{"compound": "Ca₇SiN₆", "space_group": "Pbcn", "method": "r2SCAN", "ΔHf [eV atom⁻¹]": -1.2}
{"compound": "BaZn₂O₃", "space_group": "Cmc2₁", "method": "r2SCANh", "ΔHf [eV atom⁻¹]": -2.1}
{"compound": "Ni₄(PO₄)₃", "space_group": "P2₁/c", "method": "r2SCAN+U", "ΔHf [eV atom⁻¹]": -1.9}
{"compound": "K₂CdSnO₄", "space_group": "I4̄", "method": "r2SCAN", "ΔHf [eV atom⁻¹]": -1.6}
{"compound": "ScMo₂O₆", "space_group": "P2₁/c", "method": "r2SCAN", "ΔHf [eV atom⁻¹]": -2.6}
{"compound": "BaSrZnWO₆", "space_group": "I4̄", "method": "r2SCAN", "ΔHf [eV atom⁻¹]": -2.7}
{"compound": "GeSCl₂", "space_group": "Pnna", "method": "r2SCAN", "ΔHf [eV atom⁻¹]": -0.8}
{"compound": "Ruddlesden-Popper Ba₂SnO₄", "space_group": "I4/mmm", "method": "r2SCAN0", "ΔHf [eV atom⁻¹]": -2.6}
{"compound": "LaGaTe₂", "space_group": "P2₁/m", "method": "HSE06", "ΔHf [eV atom⁻¹]": -1.3}
{"compound": "CuHg₂GaTe₄", "space_group": "I4̄2m", "method": "r2SCAN+rVV10", "ΔHf [eV atom⁻¹]": -0.2}
{"compound": "Ni₂Rh", "space_group": "Immm", "method": "r2SCAN", "ΔHf [eV atom⁻¹]": 0.0}
{"compound": "Ti₆Ga₂O", "space_group": "Fm3̄m", "method": "r2SCAN", "ΔHf [eV atom⁻¹]": -1.0}